Task: estimate the r²SCAN+rVV10 result for a free-standing (-101) film of 8 cation layers cut from monoclinic (P21/c) HfO2 (with 4 H2O taken up on each face per 35 Å² cell) (remark: the same calculation in HSE06 missed its lab check; some molecules are loosely bound and turn easily; sensitive to the arrangement of H; the k-mesh can miss a band edge).
Answer: bulk-referenced ionization potential (average of the two surfaces) 6.10 eV

Q: What does r²SCAN+rVV10 give for an unsupported (001) nanosheet of 8 cation layers taken from the Pbcn polymorph of GeO2 (isostructural with α-PbO2) (indexed on a 4.3 × 5.3 × 4.8 Å cell, bare) (remark: the same calculation in HSE06 missed its lab check; the k-mesh can miss a band edge)?
A: The bulk-referenced ionization potential (average of the two surfaces) is 8.11 eV.